Calculated properties

Calculations on CaMgRb2F6 (space group Fm-3m) with PBE+D3 (remark: doubtful: the cell and its end members may not have kept one structure) yield an excess enthalpy over a mechanical mixture of Pm-3m MgRbF3 and Pm-3m CaRbF3 of -12.10 meV per atom.